Relaxed structures from a DFT study of K on Ga's site in Ga3AlP4 (P-43m)

They can include metastable forms and reference structures, such as a clean host or a free molecule. Learned potentials proposed many of the starting structures, and made any amorphous part.

A periodic cell (Al12Ga35KP48, charge +1, atomic moments summing to 0.5 μB), relaxed in r2SCAN:
96
Lattice="5.4595 10.9189 5.4595 5.4595 5.4595 -10.9189 -5.4595 10.9189 -5.4595" pbc="T T T"
Ga 0.019 13.646 -13.637
Ga 2.722 21.813 -13.588
P 1.389 15.022 -12.285
Ga 2.713 19.157 -10.95
Al -0.001 10.926 -10.926
Ga -2.718 13.642 -10.912
Ga 2.749 13.663 -10.906
Al 0.077 16.309 -10.811
P 3.736 9.978 -9.938
P 1.336 12.329 -9.568
P 4.111 15.024 -9.552
P 4.093 20.48 -9.568
P -1.37 14.986 -9.508
P 1.401 17.764 -9.541
K 4.985 7.869 -8.55
Ga -0.001 8.196 -8.187
Ga -2.71 10.925 -8.2
Ga 0.021 13.668 -8.167
Ga 5.473 13.656 -8.19
Ga 2.751 16.382 -8.18
Ga 0.01 19.095 -8.176
Ga 5.426 19.096 -8.229
Ga 2.74 21.838 -8.194
Ga 2.682 11.028 -8.135
P 6.812 9.522 -6.859
P 6.766 20.49 -6.896
P 1.387 9.548 -6.829
P -1.311 12.269 -6.846
P 4.133 12.293 -6.804
P 1.392 15.018 -6.816
P 6.839 15.015 -6.816
P 4.112 17.743 -6.816
P 1.38 20.473 -6.829
P 4.102 23.212 -6.826
P 3.765 6.465 -6.416
Ga 8.097 19.113 -5.561
Al -0.001 5.461 -5.453
Ga -2.712 8.181 -5.462
Al 0.036 10.92 -5.453
Al 5.528 10.885 -5.489
Ga 8.199 13.642 -5.456
Ga -2.62 13.699 -5.5
Ga 2.753 13.65 -5.452
Al 5.477 16.378 -5.456
Ga 2.741 19.108 -5.464
Ga 2.682 8.236 -5.354
Al 0.024 16.37 -5.45
P -3.744 11.991 -4.386
P -1.311 9.525 -4.112
P 4.134 9.566 -4.086
P 1.392 12.281 -4.091
P 6.831 12.283 -4.093
P -1.336 15.032 -4.064
P 4.11 15.021 -4.091
P 9.569 15.019 -4.076
P 1.388 17.737 -4.105
P 6.842 17.756 -4.08
P 4.108 20.478 -4.102
P 1.338 6.809 -4.044
Ga 0.006 19.08 -2.755
Ga 0.012 2.736 -2.736
Ga -2.724 5.467 -2.743
Ga 2.749 5.464 -2.704
Ga 0.02 8.206 -2.71
Ga -2.616 10.873 -2.681
Ga 2.746 10.908 -2.724
Ga 0.026 13.639 -2.725
Ga 5.432 13.606 -2.742
Ga 8.11 16.286 -2.718
Ga 2.741 16.377 -2.728
P 1.38 4.087 -1.356
P -1.37 6.856 -1.385
P 1.385 9.556 -1.352
P 4.096 12.264 -1.351
P 1.377 15.019 -1.364
P 4.111 17.742 -1.366
P -1.343 17.751 -1.36
P 1.395 20.435 -1.413
P 4.112 6.819 -1.343
P -1.333 12.298 -1.338
P 6.766 14.951 -1.346
Al 0.082 5.562 -0.06
Al 0.007 21.761 -0.069
Ga 2.752 8.193 0.016
Al 0.027 10.922 0.013
Al 5.478 10.909 0
Ga 2.739 13.648 -0.004
Al 0.01 16.379 0
P 1.402 6.836 1.392
P 4.112 9.564 1.373
P 1.384 12.292 1.37
P 6.833 12.285 1.365
P 4.099 15.016 1.366
P 1.373 17.755 1.359
Ga 2.737 10.917 2.735
P 4.112 12.297 4.104

A periodic cell (Al6Ga17KP24, charge +3, net moment 1 μB), relaxed in HSE06:
48
Lattice="-5.4595 -5.4595 5.4595 -5.4595 5.4595 5.4595 -5.4595 0 -10.9189" pbc="T T T"
P -6.847 -1.319 -9.527
P -9.51 4.007 -6.839
P -7.209 0.663 -6.138
Ga -8.279 -2.675 -5.588
Al -5.091 -0.034 -5.433
Ga -8.288 2.669 -5.316
P -7.105 -0.913 -4.548
P -9.31 -4.315 -4.309
P -9.723 1.416 -4.007
Ga -8.215 0.167 -2.758
Ga -2.658 -0.03 -2.738
Ga -11.01 2.799 -2.683
K -11.417 -3.033 -2.593
P -4.055 -1.316 -1.353
P -12.326 1.384 -1.367
P -6.747 1.373 -1.387
P -9.451 4.042 -1.43
P -9.36 -1.168 -1.234
Ga -8.114 -2.73 -0.001
Al -5.428 0.014 0.015
Al -10.968 0.052 -0.001
Ga -8.094 2.73 -0.036
P -12.213 -1.442 1.299
P -6.815 -1.328 1.342
P -9.509 1.376 1.291
P -6.786 4.108 1.328
P -9.426 -4.054 1.403
P -4.054 1.358 1.402
Ga -5.576 -2.789 2.668
Ga -10.867 -2.735 2.701
Ga -13.522 -0.087 2.691
Ga -8.174 0.004 2.714
Ga -5.455 2.737 2.678
Ga -2.868 -0.154 2.78
Ga -10.631 2.531 2.928
P -9.553 -1.354 4.048
P -12.277 1.367 4.049
P -6.849 1.432 4.038
P -6.814 -4.137 4.104
P -4.304 -1.443 4.05
Ga -8.237 -2.779 5.39
Al -10.889 0 5.433
Al -5.467 0.106 5.374
Al -5.457 5.375 5.404
Ga -8.167 2.745 5.481
P -7.123 -1.046 6.524
P -9.592 1.402 6.797
Ga -8.287 0.07 8.222

A periodic cell (Al6Ga17KP24, charge +2, net moment 4 μB), relaxed in HSE06:
48
Lattice="-5.4595 -5.4595 5.4595 -5.4595 5.4595 5.4595 -5.4595 0 -10.9189" pbc="T T T"
P -7.136 1.028 -6.513
Ga -8.117 -2.698 -5.516
Al -5.412 -0.085 -5.376
Ga -8.26 2.76 -5.407
P -9.248 -4.429 -4.412
P -9.583 1.358 -4.059
P -4.082 1.355 -4.091
P -6.824 -1.408 -4.042
Ga -8.101 0.083 -2.756
K -10.893 -2.735 -2.704
Ga -5.437 -2.727 -2.671
Ga -2.73 -0.022 -2.733
Ga -10.917 2.752 -2.73
P -12.252 1.358 -1.402
P -6.776 1.413 -1.353
P -9.551 4.086 -1.365
P -4.095 -1.345 -1.348
P -9.226 -1.041 -1.036
Al -5.46 0.001 0
Ga -8.177 2.739 0.003
Ga -8.103 -2.772 0.082
Al -10.944 0.092 0.082
P -12.241 -1.407 1.342
P -6.823 4.109 1.35
P -6.794 -1.339 1.406
P -9.54 1.417 1.401
P -4.102 1.36 1.358
Ga -10.88 -2.734 2.716
Ga -5.487 -2.739 2.744
Ga -2.808 -0.079 2.679
Ga -8.186 0.018 2.728
Ga -5.478 2.728 2.674
Ga -13.569 -0.08 2.771
P -4.095 4.052 4.043
P -6.837 -4.106 4.084
P -4.132 -1.406 4.115
P -9.576 -1.333 4.056
P -12.276 1.361 4.097
P -6.836 1.411 4.063
Ga -8.269 -2.775 5.377
Al -5.431 0.085 5.382
Al -5.512 5.375 5.374
Al -10.921 -0.001 5.46
Ga -8.2 2.738 5.454
P -7.129 -1.068 6.513
P -9.597 1.408 6.808
P -6.827 4.084 6.824
Ga -8.271 0.077 8.21

A periodic cell (Al6Ga17KP24, charge +1, net moment 1 μB), relaxed in HSE06 with forces of up to 0.10 eV/Å left:
48
Lattice="-5.4595 -5.4595 5.4595 -5.4595 5.4595 5.4595 -5.4595 0 -10.9189" pbc="T T T"
Ga -8.178 0.004 -8.111
P -6.796 1.363 -6.856
P -9.574 -1.404 -6.794
Ga -8.108 -2.735 -5.521
Al -5.539 0.007 -5.475
Ga -8.169 2.631 -5.503
P -9.239 -4.504 -4.441
P -6.824 -1.4 -4.056
P -9.563 1.345 -4.076
P -4.121 1.311 -4.088
K -10.495 -2.378 -3.035
Ga -10.905 2.733 -2.752
Ga -5.47 -2.718 -2.66
Ga -2.755 -0.033 -2.721
Ga -8.098 0.08 -2.732
P -12.245 1.334 -1.415
P -4.106 -1.364 -1.323
P -6.784 1.417 -1.336
P -9.597 4.077 -1.334
P -9.198 -0.993 -0.93
Al -5.481 -0.016 0.02
Ga -8.219 2.729 0.013
Ga -8.141 -2.809 0.106
Al -10.992 0.065 0.124
P -12.29 -1.449 1.362
P -6.823 -1.362 1.423
P -1.411 -1.388 1.403
P -4.112 1.306 1.387
P -9.574 1.406 1.429
P -6.85 4.092 1.358
Ga -10.885 -2.74 2.717
Ga -5.475 2.718 2.67
Ga -5.495 -2.731 2.78
Ga -13.608 -0.116 2.793
Ga -8.205 0.009 2.75
P -6.857 -4.121 4.102
P -9.586 -1.355 4.081
P -12.299 1.34 4.111
P -6.848 1.413 4.07
P -4.119 4.014 4.085
Ga -8.292 -2.81 5.418
Al -5.447 0.074 5.385
Al -5.553 5.336 5.401
Al -10.938 -0.012 5.478
Ga -8.216 2.72 5.489
P -7.188 -1.057 6.503
P -9.622 1.394 6.844
Ga -8.308 0.038 8.243

A periodic cell (Al6Ga17KP24), relaxed in HSE06 with forces of up to 0.11 eV/Å left:
48
Lattice="-5.4595 -5.4595 5.4595 -5.4595 5.4595 5.4595 -5.4595 0 -10.9189" pbc="T T T"
P -7.258 0.903 -6.354
Ga -8.076 -2.688 -5.532
Ga -8.264 2.773 -5.388
Al -5.403 -0.117 -5.327
P -9.11 -4.518 -4.528
P -9.568 1.331 -4.059
P -12.258 4.091 -4.082
P -6.813 -1.427 -4
K -10.968 -3.434 -2.745
Ga -8.193 -0.018 -2.66
Ga -2.709 -0.04 -2.731
Ga -10.901 2.71 -2.727
Ga -5.404 2.677 -2.747
P -9.53 -1.362 -1.356
P -12.233 1.326 -1.4
P -6.783 1.371 -1.374
P -9.538 4.09 -1.375
P -4.083 -1.375 -1.349
Ga -8.181 -2.663 -0.011
Al -10.831 -0.016 -0.025
Al -5.457 -0.019 0
Ga -8.166 2.708 -0.001
P -12.19 -1.43 1.329
P -4.063 1.35 1.32
P -6.798 4.087 1.339
P -9.492 -4.117 1.351
P -6.792 -1.38 1.392
P -9.542 1.37 1.379
Ga -5.481 -2.781 2.733
Ga -2.845 -0.11 2.705
Ga -8.169 -0.005 2.724
Ga -5.455 2.681 2.666
Ga -13.504 -0.102 2.755
Ga -10.889 2.673 2.786
P -4.068 4.034 3.999
P -6.842 -4.115 4.102
P -9.551 -1.379 4.054
P -4.157 -1.436 4.125
P -12.275 1.347 4.136
P -6.801 1.378 4.068
Al -5.472 5.348 5.331
Ga -8.163 -2.662 5.453
Al -10.881 -0.019 5.452
Al -5.499 0.002 5.466
Ga -8.172 2.715 5.455
P -6.828 -1.323 6.775
P -9.556 1.374 6.824
Ga -8.154 -0.008 8.116

A periodic cell (Al6Ga17KP24, charge -1, net moment 1 μB), relaxed in HSE06:
48
Lattice="-5.4595 -5.4595 5.4595 -5.4595 5.4595 5.4595 -5.4595 0 -10.9189" pbc="T T T"
Ga -8.222 -0.014 -8.15
P -6.883 1.302 -6.818
Ga -8.173 -2.758 -5.53
Al -5.581 -0.015 -5.467
Ga -8.217 2.662 -5.525
P -9.289 -4.486 -4.476
P -6.876 -1.403 -4.052
P -4.132 1.32 -4.111
P -9.595 1.355 -4.121
Ga -10.918 2.729 -2.771
Ga -5.496 -2.698 -2.664
Ga -2.757 -0.015 -2.735
Ga -8.138 0.118 -2.748
K -10.225 -2.643 -2.641
P -6.887 -4.1 -1.37
P -12.278 1.366 -1.444
P -6.783 1.441 -1.364
P -9.609 4.101 -1.361
P -4.122 -1.35 -1.335
P -9.143 -0.858 -0.857
Al -5.488 0.01 0.01
Ga -8.238 2.742 -0.007
Ga -8.144 -2.744 0.112
Al -11.027 0.098 0.09
P -12.282 -1.448 1.343
P -4.097 1.335 1.335
P -6.855 4.091 1.345
P -6.798 -1.353 1.439
P -1.406 -1.376 1.366
P -9.604 1.428 1.426
Ga -10.868 -2.712 2.708
Ga -13.641 -0.096 2.701
Ga -8.215 0.028 2.746
Ga -5.468 2.697 2.658
Ga -5.467 -2.749 2.783
P -4.13 4.032 4.015
P -6.876 -4.105 4.091
P -4.145 -1.377 4.124
P -9.574 -1.343 4.088
P -6.841 1.405 4.064
Al -5.528 5.357 5.363
Ga -8.199 -2.691 5.473
Al -10.962 0.004 5.45
Al -5.563 -0.008 5.458
Ga -8.219 2.716 5.47
P -6.882 -1.338 6.788
P -9.617 1.374 6.821
Ga -8.223 -0.028 8.127

A periodic cell (Al6Ga17KP24, charge -2), relaxed in HSE06:
48
Lattice="-5.4595 -5.4595 5.4595 -5.4595 5.4595 5.4595 -5.4595 0 -10.9189" pbc="T T T"
P -9.573 -1.424 -6.784
P -6.939 1.198 -6.782
Ga -8.2 -2.843 -5.466
Al -5.55 -0.068 -5.472
Ga -8.223 2.629 -5.514
P -9.525 -4.244 -4.204
P -6.854 -1.435 -4.068
P -9.609 1.335 -4.11
P -4.131 1.315 -4.136
Ga -8.128 0.069 -2.767
Ga -5.484 -2.697 -2.653
Ga -2.762 -0.022 -2.75
Ga -10.933 2.705 -2.746
K -10.582 -2.341 -2.373
P -12.274 1.324 -1.418
P -6.749 1.45 -1.427
P -9.574 4.082 -1.387
P -4.119 -1.34 -1.322
P -8.917 -0.75 -0.75
Al -5.527 0.004 0.004
Ga -8.208 2.712 -0.037
Ga -8.132 -2.769 0.061
Al -10.909 0.079 0.058
P -12.271 -1.421 1.275
P -4.116 1.33 1.337
P -6.848 4.09 1.328
P -6.777 -1.409 1.444
P -9.589 1.454 1.437
Ga -13.662 -0.066 2.629
Ga -10.873 -2.68 2.66
Ga -2.781 -0.068 2.739
Ga -8.189 0.017 2.704
Ga -5.461 2.727 2.665
Ga -5.462 -2.76 2.801
P -9.563 -1.342 4.047
P -6.827 1.405 4.039
P -4.1 4.046 4.031
P -6.854 -4.153 4.092
P -12.323 1.323 4.063
Ga -8.229 -2.74 5.414
Al -10.945 -0.006 5.428
Al -5.533 -0.01 5.413
Al -5.447 5.391 5.419
Ga -8.209 2.709 5.458
P -6.959 -1.297 6.659
P -9.617 1.373 6.814
P -6.843 4.067 6.807
Ga -8.219 -0.024 8.106

A periodic cell (Al6Ga17KP24, charge -1, net moment 1 μB), relaxed in HSE06:
48
Lattice="-5.4595 -5.4595 5.4595 -5.4595 5.4595 5.4595 -5.4595 0 -10.9189" pbc="T T T"
P -6.968 1.176 -6.742
Ga -8.214 -2.819 -5.475
Al -5.543 -0.066 -5.464
Ga -8.237 2.641 -5.507
P -9.51 -4.243 -4.219
P -6.843 -1.446 -4.063
P -9.613 1.344 -4.092
P -4.125 1.32 -4.128
Ga -8.092 0.098 -2.795
Ga -5.477 -2.718 -2.657
Ga -2.745 -0.019 -2.749
Ga -10.941 2.718 -2.741
K -10.63 -2.407 -2.385
P -12.284 1.337 -1.416
P -6.757 1.428 -1.381
P -9.577 4.09 -1.386
P -4.098 -1.36 -1.344
P -9.031 -0.84 -0.84
Al -5.456 0.007 0.001
Ga -8.203 2.748 -0.032
Ga -8.098 -2.789 0.093
Al -10.968 0.113 0.099
P -12.28 -1.432 1.301
P -4.087 1.34 1.34
P -6.835 4.097 1.329
P -6.783 -1.353 1.42
P -9.552 1.437 1.423
Ga -13.672 -0.055 2.638
Ga -10.88 -2.701 2.67
Ga -2.778 -0.072 2.74
Ga -8.185 0.02 2.745
Ga -5.453 2.724 2.66
Ga -5.48 -2.763 2.779
P -6.814 1.413 4.045
P -4.106 4.047 4.032
P -6.858 -4.139 4.09
P -9.575 -1.357 4.051
P -4.136 -1.422 4.115
P -12.319 1.323 4.068
Ga -8.212 -2.724 5.423
Al -10.932 -0.003 5.436
Al -5.524 -0.006 5.417
Al -5.449 5.4 5.414
Ga -8.192 2.709 5.464
P -6.957 -1.272 6.664
P -9.614 1.385 6.813
P -6.838 4.079 6.807
Ga -8.228 -0.018 8.113

A periodic cell (Al6Ga17KP24, charge +1, net moment 3 μB), relaxed in HSE06:
48
Lattice="-5.4595 -5.4595 5.4595 -5.4595 5.4595 5.4595 -5.4595 0 -10.9189" pbc="T T T"
Ga -8.173 0.007 -8.109
P -6.779 1.369 -6.865
P -9.569 -1.399 -6.781
Ga -8.1 -2.743 -5.522
Al -5.53 0.009 -5.475
Ga -8.161 2.631 -5.508
P -9.225 -4.523 -4.436
P -6.825 -1.397 -4.06
P -9.557 1.344 -4.086
P -4.119 1.31 -4.08
K -10.503 -2.36 -3.098
Ga -10.899 2.726 -2.756
Ga -5.466 -2.715 -2.666
Ga -2.754 -0.033 -2.712
Ga -8.103 0.076 -2.73
P -12.242 1.331 -1.417
P -4.111 -1.363 -1.317
P -6.785 1.409 -1.33
P -9.597 4.072 -1.334
P -9.211 -1.02 -0.947
Al -5.481 -0.016 0.031
Ga -8.218 2.727 0.015
Ga -8.138 -2.808 0.114
Al -10.986 0.058 0.116
P -12.287 -1.448 1.36
P -6.823 -1.361 1.432
P -1.409 -1.39 1.407
P -4.114 1.31 1.397
P -9.575 1.402 1.424
P -6.852 4.097 1.359
Ga -10.891 -2.743 2.717
Ga -5.48 2.724 2.674
Ga -5.491 -2.722 2.789
Ga -13.599 -0.123 2.805
Ga -8.212 0.008 2.753
P -6.852 -4.118 4.108
P -9.593 -1.358 4.083
P -12.297 1.35 4.11
P -6.854 1.416 4.068
P -4.117 4.015 4.087
Ga -8.3 -2.813 5.418
Al -5.457 0.08 5.384
Al -5.55 5.334 5.405
Al -10.942 -0.008 5.477
Ga -8.219 2.722 5.493
P -7.21 -1.045 6.494
P -9.629 1.398 6.848
Ga -8.313 0.044 8.245

A periodic cell (Al6Ga17KP24, charge +3, net moment 1 μB), relaxed in DD-RSH-CAM:
48
Lattice="-5.4595 -5.4595 5.4595 -5.4595 5.4595 5.4595 -5.4595 0 -10.9189" pbc="T T T"
P -6.843 -1.314 -9.531
P -9.508 4.008 -6.831
P -7.196 0.656 -6.13
Ga -8.282 -2.673 -5.579
Al -5.078 -0.033 -5.433
Ga -8.283 2.665 -5.312
P -7.087 -0.92 -4.541
P -9.323 -4.305 -4.296
P -9.726 1.409 -4.006
Ga -8.215 0.157 -2.756
Ga -2.655 -0.031 -2.737
Ga -11.014 2.799 -2.68
K -11.434 -3.043 -2.591
P -4.061 -1.313 -1.356
P -12.328 1.38 -1.359
P -6.744 1.364 -1.38
P -9.45 4.042 -1.431
P -9.383 -1.188 -1.253
Ga -8.119 -2.727 -0.009
Al -10.964 0.046 -0.012
Al -5.422 0.015 0.017
Ga -8.092 2.729 -0.038
P -12.207 -1.438 1.293
P -6.816 -1.319 1.335
P -9.516 1.374 1.281
P -6.781 4.112 1.322
P -9.424 -4.054 1.404
P -4.05 1.357 1.403
Ga -5.581 -2.787 2.665
Ga -10.869 -2.738 2.703
Ga -13.522 -0.085 2.689
Ga -8.179 0.008 2.713
Ga -5.452 2.74 2.677
Ga -2.864 -0.155 2.785
Ga -10.647 2.549 2.905
P -12.276 1.368 4.047
P -6.849 1.433 4.04
P -6.807 -4.143 4.11
P -9.556 -1.35 4.052
P -4.31 -1.439 4.055
Ga -8.23 -2.779 5.391
Al -10.89 0.005 5.429
Al -5.466 0.108 5.375
Al -5.451 5.378 5.41
Ga -8.17 2.749 5.479
P -7.11 -1.047 6.529
P -9.595 1.402 6.793
Ga -8.287 0.069 8.224

A periodic cell (Al6Ga17KP24, charge +2, net moment 4 μB), relaxed in DD-RSH-CAM:
48
Lattice="-5.4595 -5.4595 5.4595 -5.4595 5.4595 5.4595 -5.4595 0 -10.9189" pbc="T T T"
P -7.124 1.03 -6.515
Ga -8.121 -2.696 -5.513
Al -5.41 -0.084 -5.378
Ga -8.256 2.763 -5.409
P -9.26 -4.427 -4.41
P -9.584 1.357 -4.064
P -4.087 1.353 -4.093
P -6.818 -1.407 -4.044
Ga -8.105 0.079 -2.76
K -10.893 -2.736 -2.704
Ga -5.434 -2.727 -2.67
Ga -2.73 -0.021 -2.734
Ga -10.917 2.751 -2.73
P -12.252 1.356 -1.397
P -6.776 1.407 -1.351
P -9.554 4.088 -1.363
P -4.095 -1.341 -1.343
P -9.238 -1.042 -1.039
Al -5.461 0.001 -0.001
Ga -8.178 2.738 0.001
Ga -8.108 -2.774 0.077
Al -10.947 0.092 0.082
P -12.239 -1.402 1.341
P -6.822 4.113 1.345
P -6.794 -1.337 1.399
P -9.543 1.413 1.398
P -4.106 1.358 1.357
Ga -10.88 -2.733 2.719
Ga -5.487 -2.738 2.741
Ga -2.804 -0.075 2.677
Ga -8.186 0.016 2.728
Ga -5.48 2.729 2.674
Ga -13.573 -0.077 2.772
P -4.1 4.054 4.046
P -6.832 -4.107 4.086
P -4.133 -1.4 4.116
P -9.576 -1.331 4.064
P -12.272 1.358 4.099
P -6.834 1.407 4.066
Ga -8.264 -2.777 5.382
Al -5.429 0.084 5.383
Al -5.515 5.376 5.375
Al -10.921 -0.001 5.461
Ga -8.199 2.737 5.455
P -7.115 -1.07 6.517
P -9.597 1.402 6.806
P -6.823 4.086 6.821
Ga -8.268 0.073 8.213

A periodic cell (Al6Ga17KP24, charge +1, net moment 1 μB), relaxed in DD-RSH-CAM with forces of up to 0.13 eV/Å left:
48
Lattice="-5.4595 -5.4595 5.4595 -5.4595 5.4595 5.4595 -5.4595 0 -10.9189" pbc="T T T"
Ga -8.171 0.01 -8.107
P -6.773 1.375 -6.868
P -9.576 -1.399 -6.793
Ga -8.11 -2.735 -5.521
Al -5.542 0.009 -5.477
Ga -8.163 2.628 -5.509
P -9.25 -4.503 -4.441
P -6.822 -1.398 -4.059
P -9.564 1.344 -4.082
P -4.129 1.306 -4.09
K -10.49 -2.375 -3.038
Ga -10.904 2.732 -2.753
Ga -5.469 -2.716 -2.659
Ga -2.756 -0.032 -2.722
Ga -8.1 0.079 -2.733
P -12.242 1.331 -1.413
P -4.107 -1.361 -1.318
P -6.782 1.414 -1.332
P -9.604 4.08 -1.329
P -9.209 -0.992 -0.931
Al -5.481 -0.016 0.021
Ga -8.221 2.728 0.013
Ga -8.148 -2.813 0.101
Al -10.996 0.064 0.124
P -12.292 -1.446 1.361
P -6.825 -1.361 1.415
P -1.41 -1.385 1.404
P -4.114 1.3 1.388
P -9.578 1.402 1.426
P -6.848 4.095 1.354
Ga -10.885 -2.737 2.718
Ga -8.205 0.008 2.75
Ga -5.475 2.719 2.67
Ga -5.495 -2.729 2.778
Ga -13.615 -0.114 2.796
P -6.853 -4.124 4.103
P -9.584 -1.353 4.089
P -12.296 1.337 4.112
P -6.845 1.41 4.073
P -4.122 4.015 4.093
Ga -8.288 -2.814 5.423
Al -5.446 0.073 5.386
Al -5.557 5.337 5.402
Al -10.937 -0.012 5.477
Ga -8.215 2.718 5.491
P -7.177 -1.059 6.506
P -9.623 1.389 6.843
Ga -8.305 0.033 8.246

A periodic cell (Al6Ga17KP24, net moment 2 μB), relaxed in DD-RSH-CAM:
48
Lattice="-5.4595 -5.4595 5.4595 -5.4595 5.4595 5.4595 -5.4595 0 -10.9189" pbc="T T T"
P -7.252 0.903 -6.355
Ga -8.085 -2.68 -5.532
Ga -8.257 2.778 -5.387
Al -5.404 -0.115 -5.326
P -9.11 -4.527 -4.535
P -9.572 1.332 -4.069
P -12.254 4.098 -4.09
P -6.813 -1.425 -4.002
K -10.955 -3.459 -2.744
Ga -8.199 -0.018 -2.666
Ga -2.711 -0.034 -2.733
Ga -10.903 2.713 -2.731
Ga -5.409 2.672 -2.736
P -9.54 -1.363 -1.356
P -4.085 -1.375 -1.356
P -12.231 1.33 -1.391
P -6.789 1.358 -1.363
P -9.547 4.094 -1.372
Ga -8.182 -2.662 -0.009
Al -10.833 -0.013 -0.024
Al -5.445 -0.017 -0.003
Ga -8.165 2.716 -0.003
P -9.502 -4.115 1.35
P -12.18 -1.425 1.332
P -4.06 1.35 1.319
P -6.796 4.086 1.347
P -6.786 -1.369 1.383
P -9.536 1.366 1.37
Ga -5.482 -2.785 2.725
Ga -2.844 -0.111 2.703
Ga -8.17 -0.007 2.726
Ga -5.453 2.676 2.671
Ga -13.505 -0.104 2.758
Ga -10.887 2.668 2.779
P -4.065 4.036 3.999
P -6.837 -4.117 4.104
P -9.56 -1.371 4.064
P -4.169 -1.43 4.123
P -12.274 1.348 4.137
P -6.804 1.374 4.074
Al -5.47 5.348 5.327
Ga -8.161 -2.66 5.452
Al -10.892 -0.017 5.457
Al -5.504 0.002 5.468
Ga -8.174 2.718 5.455
P -6.816 -1.333 6.786
P -9.555 1.365 6.816
Ga -8.147 -0.007 8.12

A periodic cell (Al6Ga17KP24, charge -1, net moment 1 μB), relaxed in DD-RSH-CAM:
48
Lattice="-5.4595 -5.4595 5.4595 -5.4595 5.4595 5.4595 -5.4595 0 -10.9189" pbc="T T T"
Ga -8.219 -0.008 -8.15
P -6.864 1.314 -6.832
Ga -8.173 -2.754 -5.533
Al -5.587 -0.012 -5.468
Ga -8.213 2.66 -5.528
P -9.296 -4.492 -4.484
P -6.879 -1.398 -4.055
P -4.139 1.316 -4.115
P -9.598 1.353 -4.128
Ga -10.917 2.729 -2.772
Ga -5.498 -2.695 -2.663
Ga -2.76 -0.015 -2.736
Ga -8.143 0.119 -2.746
K -10.194 -2.646 -2.643
P -6.889 -4.101 -1.37
P -12.276 1.361 -1.442
P -6.78 1.441 -1.362
P -9.616 4.104 -1.354
P -4.127 -1.346 -1.33
P -9.146 -0.852 -0.851
Al -5.493 0.011 0.01
Ga -8.241 2.739 -0.006
Ga -8.149 -2.744 0.112
Al -11.027 0.095 0.087
P -12.281 -1.444 1.34
P -4.101 1.334 1.332
P -6.854 4.093 1.343
P -6.794 -1.354 1.437
P -1.407 -1.375 1.364
P -9.612 1.427 1.425
Ga -10.866 -2.709 2.711
Ga -13.644 -0.099 2.705
Ga -8.215 0.028 2.742
Ga -5.469 2.696 2.66
Ga -5.462 -2.749 2.784
P -4.13 4.035 4.018
P -6.875 -4.106 4.091
P -4.146 -1.368 4.129
P -9.573 -1.337 4.095
P -6.84 1.4 4.069
Al -10.966 0.004 5.448
Al -5.538 5.353 5.359
Ga -8.196 -2.69 5.477
Al -5.566 -0.01 5.462
Ga -8.222 2.715 5.47
P -6.862 -1.352 6.8
P -9.619 1.366 6.817
Ga -8.219 -0.033 8.124

A periodic cell (Al6Ga17KP24, charge -2), relaxed in DD-RSH-CAM with forces of up to 0.10 eV/Å left:
48
Lattice="-5.4595 -5.4595 5.4595 -5.4595 5.4595 5.4595 -5.4595 0 -10.9189" pbc="T T T"
P -9.573 -1.419 -6.782
P -6.919 1.207 -6.793
Ga -8.206 -2.844 -5.461
Al -5.552 -0.07 -5.474
Ga -8.219 2.628 -5.521
P -9.548 -4.233 -4.192
P -6.853 -1.437 -4.071
P -9.612 1.335 -4.117
P -4.136 1.308 -4.142
Ga -2.762 -0.024 -2.751
Ga -8.132 0.069 -2.772
Ga -10.933 2.706 -2.745
Ga -5.485 -2.696 -2.648
K -10.577 -2.333 -2.367
P -12.275 1.323 -1.414
P -6.746 1.446 -1.427
P -9.576 4.084 -1.385
P -4.12 -1.338 -1.316
P -8.92 -0.744 -0.746
Al -5.528 0.005 0.004
Ga -8.21 2.707 -0.039
Ga -8.136 -2.773 0.058
Al -10.914 0.079 0.058
P -12.272 -1.419 1.273
P -4.117 1.326 1.335
P -6.847 4.091 1.321
P -6.777 -1.409 1.439
P -9.595 1.452 1.436
Ga -13.67 -0.064 2.625
Ga -10.871 -2.679 2.658
Ga -2.776 -0.064 2.739
Ga -8.189 0.018 2.702
Ga -5.461 2.728 2.662
Ga -5.461 -2.76 2.803
P -6.823 1.403 4.039
P -4.102 4.048 4.033
P -6.852 -4.157 4.095
P -9.562 -1.34 4.052
P -12.325 1.316 4.062
Ga -8.223 -2.741 5.419
Al -10.945 -0.006 5.427
Al -5.533 -0.011 5.413
Al -5.446 5.392 5.421
Ga -8.207 2.706 5.46
P -6.94 -1.305 6.668
P -9.619 1.368 6.814
P -6.839 4.07 6.805
Ga -8.213 -0.029 8.106

A periodic cell (Al6Ga17KP24, charge -1, net moment 1 μB), relaxed in DD-RSH-CAM:
48
Lattice="-5.4595 -5.4595 5.4595 -5.4595 5.4595 5.4595 -5.4595 0 -10.9189" pbc="T T T"
P -6.951 1.183 -6.75
Ga -8.22 -2.819 -5.472
Al -5.543 -0.067 -5.465
Ga -8.234 2.641 -5.512
P -9.53 -4.234 -4.212
P -6.841 -1.447 -4.067
P -9.616 1.343 -4.098
P -4.13 1.315 -4.132
Ga -8.096 0.095 -2.798
Ga -5.478 -2.718 -2.654
Ga -2.746 -0.02 -2.75
Ga -10.941 2.718 -2.741
K -10.621 -2.403 -2.379
P -12.285 1.336 -1.411
P -6.756 1.424 -1.381
P -9.58 4.093 -1.383
P -4.099 -1.358 -1.338
P -9.035 -0.834 -0.835
Al -5.457 0.008 0.001
Ga -8.204 2.745 -0.034
Ga -8.102 -2.791 0.09
Al -10.971 0.112 0.099
P -12.281 -1.429 1.298
P -4.088 1.337 1.337
P -6.834 4.099 1.324
P -6.783 -1.351 1.415
P -9.557 1.435 1.421
Ga -13.679 -0.053 2.635
Ga -10.88 -2.699 2.67
Ga -2.774 -0.068 2.74
Ga -8.185 0.02 2.744
Ga -5.453 2.725 2.657
Ga -5.481 -2.762 2.779
P -6.809 1.411 4.046
P -4.108 4.05 4.034
P -6.856 -4.143 4.093
P -9.575 -1.356 4.057
P -4.138 -1.416 4.116
P -12.32 1.317 4.068
Ga -8.206 -2.724 5.428
Al -10.931 -0.003 5.435
Al -5.524 -0.006 5.417
Al -5.45 5.4 5.414
Ga -8.191 2.707 5.465
P -6.938 -1.28 6.674
P -9.616 1.381 6.812
P -6.834 4.082 6.805
Ga -8.223 -0.022 8.113
